{"compound": "L12 LaPd3", "space_group": "Pm-3m", "method": "GGA-PBEsol", "mean Fermi velocity [10⁵ m/s]": 7.282, "Drude plasma energy (mean over directions) [eV]": 4.569, "resistivity times mean free path, ρλ (mean over directions) [10⁻¹⁶ Ω m²]": 18.71}
{"compound": "copper dialuminide", "space_group": "P-3m1", "method": "GGA-PBEsol", "remark": "doubtful", "mean Fermi velocity [10⁵ m/s]": 10.58}
{"compound": "Pd2CuAu", "space_group": "P3m1", "system": "on the lattice of Pd2CuIn", "method": "optB88-vdW", "mean Fermi velocity [10⁵ m/s]": 3.456}
{"compound": "Ag1 Al3", "space_group": "Pm-3m", "method": "rev-vdW-DF2", "remark": "doubtful", "mean Fermi velocity [10⁵ m/s]": 13.62}
{"compound": "fcc calcium metal", "space_group": "Fm-3m", "system": "at a pressure of 3 GPa", "method": "LDA", "mean Fermi velocity [10⁵ m/s]": 2.691}
{"compound": "Ag1 Cu2 Ru1", "space_group": "P4/mmm", "method": "GGA-PBE", "remark": "doubtful", "mean Fermi velocity [10⁵ m/s]": 4.254}
{"compound": "Mo3 Ta1", "space_group": "P4/mmm", "system": "at the lattice parameters of WMo3", "method": "LAK", "mean Fermi velocity [10⁵ m/s]": 7.309}
{"compound": "hcp zinc metal", "space_group": "P6_3/mmc", "method": "PBE+D3", "remark": "doubtful", "mean Fermi velocity [10⁵ m/s]": 14.57}